DFT results

Calculations on Ag4Cu4Zn3Cd in Pmm2 with DFT-PBEsol yield a formation energy of 0.1 eV/atom.
With DFT-PBEsol, we obtain for Ge2Ni3PdPt2Si in No. 6 a formation energy of -0.5 eV/atom.
With PBE+D3(BJ), we obtain for a two-dimensional crystal of WReSe4 (tungsten rhenium selenide) in No. 8 (1-layer-thick film) a formation energy of -0.2 eV/atom.
With DFT-PBE, we obtain for scandium(III) oxide in No. 167 (remark: doubtful: it includes the strain energy of another functional's geometry) a formation energy of -3.6 eV/atom. When Sc2O3 (Ia-3) is measured, the formation enthalpy is -1905 kJ/mol.
With DFT-PBEsol, we obtain for the Ti-Co-Pt-Al compound TiCoPtAl in No. 47 (remark: doubtful: it includes the strain energy of another functional's geometry) a formation energy of -0.7 eV/atom.
Calculations on MoSeTe in Pm with optB88-vdW yield a formation energy of -0.4 eV/atom.
With DFT-r2SCAN, we obtain for B20 cobalt monogermanide a formation energy of 0.0 eV/atom.
Calculations on ordered SiTe0.5S1.5 in No. 5 with SevenNet-l3i5 (machine-learned potential) yield a formation energy of -0.5 eV/atom.
Calculations on Mg3ZnI8 in P-3m1 with PET-MAD-S 1.6+D3(BJ) (machine-learned potential) yield a formation energy of -1.3 eV/atom.
With DFT-r2SCAN, we obtain for HfNi4P2 in P42/mnm a formation energy of -0.8 eV/atom.
Calculations on GeHf4O12Zr in No. 23 with optB88-vdW (remark: doubtful: it includes the strain energy of another functional's geometry) yield a formation energy of -3.2 eV/atom.
Calculations on Al3As4Ga3P2 in No. 8 with r2SCAN+D3(BJ) (remark: doubtful: it includes the strain energy of another functional's geometry) yield a formation energy of -0.5 eV/atom.
Calculations on Ge3Si8Sn in No. 1 with DFT-PBE (remark: doubtful: it includes the strain energy of another functional's geometry) yield a formation energy of 0.1 eV/atom.
With DFT-PBE, we obtain for GeHfO8SiSn in No. 119 (remark: doubtful: it includes the strain energy of another functional's geometry) a formation energy of -2.3 eV/atom.
With PET-MAD-S 1.6 (machine-learned potential), we obtain for Ga2BSbP2 in P1 a formation energy of -0.2 eV/atom.
With PET-MAD-S 1.6 (machine-learned potential), we obtain for the Ta-Ti compound Ta3Ti in No. 65 a formation energy of 0.0 eV/atom.